1. reaction GeCl4(NH3)(g) → GeCl4(g) + NH3(g): B2GP-PLYP-D3(BJ)//ωB97X-D3(BJ) (remark: not checked against measurements) bond cleavage energy at 0 K 0.13 eV
2. dissociation of GeCl3(OH) into GeCl2(OH) and Cl in the gas phase: CCSD(T)//ωB97X-D3(BJ) (remark: not checked against measurements) bond cleavage energy at 0 K 3.94 eV
3. the gas-phase dissociation SnHF → SnH + F: B2GP-PLYP-D3(BJ)//ωB97X-D3(BJ) (remark: not checked against measurements) bond cleavage energy at 0 K 4.91 eV
4. gas-phase dissociation MoO2Et → MoO2 + C2H5: B2GP-PLYP-D3(BJ)//ωB97X-D3(BJ) (remark: not checked against measurements) bond cleavage energy at 0 K 3.13 eV
5. gas-phase dissociation Hf(NMe2)2(OiPr) → Hf(NMe2)2 + OiPr: PBE0-D3(BJ)//ωB97X-D3(BJ) (remark: not checked against measurements) bond cleavage energy at 0 K 5.01 eV
6. gas-phase dissociation Bi(OMe) → Bi + OCH3: CCSD(T)//ωB97X-D3(BJ) (remark: not checked against measurements) bond cleavage energy at 0 K 2.14 eV
7. the gas-phase dissociation SiMe(OMe)2 → Si(OMe)2 + CH3: PBE0-D3(BJ)//ωB97X-D3(BJ) (remark: not checked against measurements) bond cleavage energy at 0 K 1.82 eV
8. dissociation of gaseous (CuI)2 into its monomers: PBE0-D3(BJ)//ωB97X-D3(BJ) (remark: not checked against measurements) bond cleavage energy at 0 K 2.39 eV